interstitial Mg in amorphous Al₂O₃, charge state 0, averaged over the lowest-energy site in each cell
functional: DD-PBE0 on r²SCAN geometries
remark: not checked against measurements; a learned potential made the glass; charge or spin leaves the guest in some cells
solution energy (against a free Mg atom): -0.91 eV

Si₄O₅N₂ (amorphous), one He atom, site of lowest insertion energy in one supercell, nearest atom of the unperturbed glass 2.86 Å from its center, tightest contact He–O 2.87 Å
functional: PBE0-D3(BJ) on r²SCAN+rVV10 geometries
remark: not checked against measurements; a learned potential made the glass
solution energy (from the free gas, negative if bound): -0.04 eV

TiAlN<sub>2</sub> in I4<sub>1</sub>/amd, silver replacing nitrogen, ordered alloy
functional: optB86b-vdW on r²SCAN geometries
remark: not checked against measurements
solution energy (against bulk Ag and N2): 10.32 eV

nickel monoaluminide in Pm-3m, point defect Si_Al, chemical-potential range limited by precipitation of the pure elements or by vacancies forming spontaneously, without other compounds as competing phases
functional: RPBE on r²SCAN geometries
remark: not checked against measurements
solution energy (Ni-rich, Si from bulk Si): -0.90 eV
solution energy (Al-rich, Si from bulk Si): 0.14 eV

interstitial Ru in amorphous La₂Si₂O₇, charge state +2, EF at midgap, averaged over the lowest-energy site of each cell
functional: DFT-r2SCAN
remark: not checked against measurements; a learned potential made the glass
solution energy (against bulk Ru): 2.75 eV
solution energy (against a free Ru atom): -3.52 eV

Si₂₇C₁₈O₄₅H₅₄ model of organosilicate glass (SiCOH) with a methyl-to-silicon ratio of 2:3, one NH3 molecule, most stable site in a single supercell, center 2.11 Å from the nearest unperturbed host atom, shortest guest–host distance d(H–H) = 2.22 Å
functional: rev-vdW-DF2 on r²SCAN+rVV10 geometries
remark: not checked against measurements; the glass is a bond-switching model
solution energy (from the free gas, negative if bound): -0.31 eV

amorphous SiCN:H dielectric whose H atomic fraction is 21% (represented by Si₄₆N₃₂C₂₆H₂₈), one CO molecule, site of lowest insertion energy in one supercell, nearest atom of the unperturbed glass 2.65 Å from its center, tightest contact C–H 2.53 Å
functional: rev-vdW-DF2 on r²SCAN+rVV10 geometries
remark: not checked against measurements; the glass is a bond-switching model; for the intact gas, which may also react with the glass
solution energy (from the free gas, negative if bound): -0.31 eV

Mo interstitial in hydrogenated amorphous silicon carbonitride (a-SiCN:H, 39 at.% H), charge state +3, EF at midgap, averaged over the lowest-energy site of each cell
functional: r²SCAN+rVV10 on r²SCAN geometries
remark: not checked against measurements; the glass is a bond-switching model; the glass settled further in some cells
solution energy (against bulk Mo): 7.58 eV
solution energy (against a free Mo atom): 1.60 eV